{"compound": "gas-phase dissociative electron attachment e⁻ + Al(vinyl)Cl → Al(vinyl)⁻ + Cl", "method": "CCSD(T)//ωB97X-D3(BJ)", "remark": "not checked against measurements", "0 K thermochemical threshold energy [eV]": 3.38}